[AMSET (r2SCAN's bands fitted to HSE06's, with spin-orbit coupling)] CuScOSe in P4/nmm, temperature: 600, bands: hse06, carriers: holes, doping: 21: AMSET hole drift mobility at T = 600 K = 7 cm2/V·s, μh (AMSET, 600 K, second-best axis) = 10 cm2/V·s, relative contribution of polar optical phonons to hole scattering in the pure crystal at 600 K = 96 %, inverse hole lifetime due to polar phonons in the impurity-free crystal at 600 K = 317.8 per ps, p-type mobility μ from AMSET (10²¹ carriers/cm³, 600 K) = 24 cm2/V·s, AMSET conductivity σ at 600 K for p = 10²¹ cm⁻³ = 3776 S/cm
[Meep, on r2SCAN with the gap of HSE06] Fe2SnS4 in P-42m: wire-grid polarizer extinction ratio at 193 nm = 28.4 dB, TM transmittance of the wire-grid polarizer at 193 nm = 32 %